Computed values

| Formula | Space group | System | Functional | Remark | Result | measured |
|---|---|---|---|---|---|---|
| YAl$_3$N$_4$ | Cm, No. 8 | point defect Ge$_\text{Y}$, ordered alloy | DD-RSH-CAM + a hydrogenic model with r²SCAN's band mass | this method missed its lab check | charge-state transition level (+1/0) referenced to the VBM 4.23 eV; charge-state transition level (+1/0) under the CBM 0.04 eV | - |
| interstitial S atom inside a free-standing 2H-WS$_2$ monolayer at +4% biaxial strain | - | - | rev-vdW-DF2 | the same atoms are lower as another defect; such values missed their lab check | charge-state transition level (+1/0) referenced to the VBM -0.23 eV; charge-state transition level (+1/0) under the CBM 1.23 eV; (+1/0) charge transition level relative to the vacuum level -5.96 eV | - |
| GeSi3 | P-4m2 | interstitial K, an ordered alloy | HSE06 + a hydrogenic model with r²SCAN's band mass | a lower state may be missing; this method missed its lab check | charge-state transition level (+1/0) referenced to the VBM 0.90 eV; charge-state transition level (+1/0) under the CBM 0.03 eV | - |
| free-standing monolayer phosphorene with an Fe adatom | - | - | hybrid DFT (HSE06) | the same atoms are lower as another defect; such values missed their lab check | charge-state transition level (+1/0) referenced to the VBM 0.64 eV; charge-state transition level (+1/0) under the CBM 0.95 eV; (+1/0) charge transition level relative to the vacuum level -4.82 eV | - |
| wurtzite AlN | P63mc | Y on Al's site next to a vacancy of Al, in its lowest form at each charge | DFT (r2SCAN) | its two charges lie on unlike sites or axes; not checked against measurements | charge-state transition level (-1/-2) referenced to the VBM 1.82 eV; pressure coefficient of the (-1/-2) transition level relative to the valence band maximum -5 meV/GPa; ∂(E$_{CBM}$ − ε(-1/-2))/∂P 47 meV/GPa | - |
| monoclinic ZrO$_2$ | - | point defect Ru$_\text{i}$ | hybrid DFT (HSE06) | a lower state may be missing; less sure for a partly filled d or f shell; the host's gap may be too narrow; this method missed its lab check | charge-state transition level (+1/0) referenced to the VBM 3.77 eV; charge-state transition level (+1/0) under the CBM 1.49 eV; charge-state transition level (0/-2) referenced to the VBM 4.66 eV; charge-state transition level (0/-2) under the CBM 0.61 eV | - |
| C_Se defect in freestanding single-layer 2H-WSe$_2$ at −2% biaxial strain | - | - | dielectric-dependent range-separated hybrid r²SCAN | such values missed their lab check | charge-state transition level (0/-1) referenced to the VBM 1.43 eV; charge-state transition level (0/-1) under the CBM 1.24 eV; (0/-1) charge transition level relative to the vacuum level -4.27 eV; charge-state transition level (-1/-2) referenced to the VBM 2.67 eV; charge-state transition level (-1/-2) under the CBM 0.00 eV; (-1/-2) charge transition level relative to the vacuum level -3.03 eV | - |
| alpha-quartz SiO$_2$ | - | point defect N$_\text{i}$ | r²SCAN with HSE06 band edges | a lower state may be missing; an unsure finite-size correction; the host's gap may be too narrow | charge-state transition level (-1/-3) referenced to the VBM 6.34 eV; charge-state transition level (-1/-3) under the CBM 1.46 eV | - |
| 4H-SiC | - | point defect Ta$_\text{Si}$, at the k site of Si, total magnetic moment 0 μ_B for q = +1 and 1 μ_B for q = 0 | DD-r²SCAN | - | charge-state transition level (+1/0) referenced to the VBM 2.65 eV; charge-state transition level (+1/0) under the CBM 0.85 eV | - |
| tantalum substituting for molybdenum next to one hydrogen adatom in free-standing monolayer 2H-MoSe$_2$ | - | - | r²SCAN+rVV10+SOC | the same atoms are lower as another defect; such values missed their lab check | charge-state transition level (0/-1) referenced to the VBM 1.57 eV; charge-state transition level (0/-1) under the CBM -0.11 eV; (0/-1) charge transition level relative to the vacuum level -3.91 eV | - |
| cubic CaF$_2$ | - | point defect W$_\text{i}$ | hybrid DFT (HSE06) | a lower state may be missing; spin-orbit coupling matters here, and is left out; less sure for a partly filled d or f shell; the host's gap may be too narrow; this method missed its lab check | charge-state transition level (+1/0) referenced to the VBM 7.68 eV; charge-state transition level (+1/0) under the CBM 1.77 eV | - |
| Dy2O3 | Ia-3 | interstitial As | DD-RSH-CAM | a lower state may be missing; an unsure finite-size correction; the host's gap may be too wide; this method missed its lab check; 4f levels left out | charge-state transition level (+5/+3) referenced to the VBM 1.94 eV; charge-state transition level (+5/+3) under the CBM 4.80 eV | - |
| CuAu-I ordered InGaAs$_2$ | - | point defect V$_\text{Ga}$, total magnetic moment 1 μB for q = -2 and 0 μB for q = -3 | DFT (r2SCAN) | one charge would lose its carrier to a band; this method missed its lab check | charge-state transition level (-2/-3) referenced to the VBM 0.41 eV; charge-state transition level (-2/-3) under the CBM -0.11 eV | - |
| alpha-Al$_2$O$_3$ | R$\bar{3}$c, No. 167 | point defect Mg$_\text{Al}$ | hybrid DFT (HSE06) | a lower state may be missing; the host's gap may be too narrow; not checked against measurements | charge-state transition level (0/-1) referenced to the VBM 0.70 eV; charge-state transition level (0/-1) under the CBM 7.41 eV | Al2O3 (sapphire, R-3c): defect level above the valence band 0.7 eV (single crystal, for Mg, 220 to 300 K, acceptor, thermal energy to free trapped hole, compensated crystals after UV excitation, thermal recombination kinetics) |
| Si-I | - | point defect Au$_\text{i}$, total magnetic moment 0 μB for q = +1 and 1 μB for q = 0 | HISS | one charge is never the lowest (negative U); this method missed its lab check | charge-state transition level (+1/0) referenced to the VBM 1.26 eV; charge-state transition level (+1/0) under the CBM 0.16 eV | - |
| isolated carbon adatom on an unsupported 2H-MoTe$_2$ monolayer | - | - | dielectric-dependent range-separated hybrid r²SCAN | the defect holds the carrier little better than the perfect sheet does; the same atoms are lower as another defect; such values missed their lab check | charge-state transition level (0/-2) referenced to the VBM 2.03 eV; charge-state transition level (0/-2) under the CBM -0.12 eV; (0/-2) charge transition level relative to the vacuum level -3.37 eV | - |